Computed values

compound, space group, system, functional, electron affinity [eV]
BaMgS2, Pnma, "(001) surface, 20.7 Å film", HISS, 3.19
CoO8Cl2, R-3, "sheet, 2 layers", mBEEF, 6.35
Mg1 P2 Zn2, -, "(112̄0)-oriented slab, about 8 Å thick, orientation given in the ordered crystal's axes, with cadmium in place of the outermost zinc", hybrid DFT (HSE06), 3.61
Hf1 Se8 Zr3, "R3̄m, #166", "two-dimensional structure, 2L", HSE06+D3, 5.08